{"compound": "Ag2Al2TeSe3", "space_group": "C2, No. 5", "method": "optB86b-vdW", "remark": "doubtful: it includes the strain energy of another functional's geometry", "alloy formation enthalpy from the I-42d parent compounds AgAlTe2 and AgAlSe2 [meV per atom]": 8.703}